First-principles data

HSE06-D3(BJ)//r2SCAN+rVV10 predicts that the reaction Hf-O-H* + SiMe3(NMe2) → Hf-O-SiMe3* + HNMe2 (next cycle's ligand exchange; following O-H* + HfCl4 → O-HfCl3* + HCl and then O-HfCl3* + H2O → O-HfCl2(OH)* + HCl and then O-HfCl2(OH)* + H2O → O-HfCl(OH)2* + HCl and then O-HfCl(OH)2* + H2O → O-Hf(OH)3* + HCl; the grafted Hf is bonded to one O and one OH of the surface) on α-cristobalite SiO2(101) surface with a single-silanol density of 4.9 nm⁻² (1.63 nm² surface cell) (remark: r2SCAN+rVV10 missed its lab check on barriers; the barrier may be largely the molecule's release from another site) has an activation barrier (from the adsorbed state) of 0.63 eV, a transition-state energy (relative to the separated reactants) of -0.26 eV, a reverse barrier (from the adsorbed products) of 1.11 eV and an overall barrier (largest rise from any state to a later one, desorption included) of 0.63 eV.
RPBE//r2SCAN+rVV10 predicts that the etch step (*Si)SiH2(OH) → *Si(OH) + SiH2(g) (SiH2 leaving) on Si(111) with a full layer of H, one on each top Si atom (1.15 nm² surface cell) (remark: r2SCAN+rVV10 missed its lab check on barriers; the products lie above the transition state; the saddle covers only part of the step) has an activation barrier of 1.95 eV.
rev-vdW-DF2//r2SCAN+rVV10 predicts that the reaction Cl* + H* → HCl(g) (recombinative desorption) at neighbouring atoms of two dimers in one row (Si-Cl and Si-H) on H-covered silicon (001) surface with 2×1 periodicity, apart from the reaction site, containing one Ge atom in the nearest like top-layer site not bonded to the reaction site (2.36 nm² surface cell) (remark: r2SCAN+rVV10 missed its lab check on barriers; a lower path may exist; the saddle may be that of another motion) has an activation barrier of 2.87 eV, a reverse barrier (from the adsorbed products) of 0.05 eV and an overall barrier (largest rise from any state to a later one, desorption included) of 3.10 eV.
ωB97M-V//r2SCAN+rVV10 gives the reaction PH3(g) → PH2* + H* (dissociative adsorption; PH2 goes to the Al atom and H to the As atom) at two bonded surface atoms (bare Al and bare As) on clean AlAs(110) (1.36 nm² cell) (remark: r2SCAN+rVV10 missed its lab check on barriers) an activation barrier (from the adsorbed state) of 1.68 eV, a transition-state energy (relative to the separated reactants) of 0.71 eV and a reverse barrier of 1.35 eV.
rev-vdW-DF2//r2SCAN+rVV10 predicts that the reaction Ge-H* + AlMe2(OiPr) → Ge-AlMe(OiPr)* + CH4 (ligand exchange on a hydrogen-ended surface) on germanium (100)-(2×1) surface, dimer dangling bonds each saturated by one H (1.28 nm² surface cell) (remark: not checked against measurements) has an activation barrier (from the adsorbed state) of 0.89 eV, a transition-state energy (relative to the separated reactants) of 0.35 eV, a reverse barrier (from the adsorbed products) of 1.55 eV and an overall barrier (largest rise from any state to a later one, desorption included) of 0.89 eV.
HSE06-D3(BJ)//r2SCAN+rVV10 predicts that the reaction OH* + BuNH2 → C4H10N* + H2O (BuNH2 = butylamine) on amorphous HfO2 with 6.7 OH per nm² (1.19 nm² cell) (remark: r2SCAN+rVV10 missed its lab check on barriers; one patch of a glass that a learned potential made) has an activation barrier (from the adsorbed state) of 1.25 eV and a transition-state energy (relative to the separated reactants) of -0.32 eV.
optB88-vdW//r2SCAN+rVV10 gives the reaction N-H* + Hf(NEtMe)4 → N-Hf(NEtMe)3* + HNEtMe (Hf(NEtMe)4 = tetrakis(ethylmethylamido)hafnium) on a-Si3N4 with 4.3 NH2/nm² and 4.3 NH/nm² (2.33 nm² supercell) (remark: r2SCAN+rVV10 missed its lab check on barriers; its edge-sharing tetrahedra may be unusually reactive; one patch of a glass that a learned potential made; the slab has a lower form) an activation barrier (from the adsorbed state) of 0.41 eV and a transition-state energy (relative to the separated reactants) of -0.95 eV.
ωB97M-V//r2SCAN+rVV10 with a CCSD(T) cluster correction gives the reaction C2H5* → H* + C2H4(g) (β-hydride elimination; the group's β H atom goes to the C atom that bore the alkyl) at two neighbouring top atoms (C-C2H5 and C-H) on 4H-polytype SiC(000-1) otherwise covered by H (0.98 nm² surface cell) (remark: not checked against measurements; a lower path may exist) an activation barrier of 4.37 eV and a reverse barrier (from the adsorbed products) of 3.68 eV.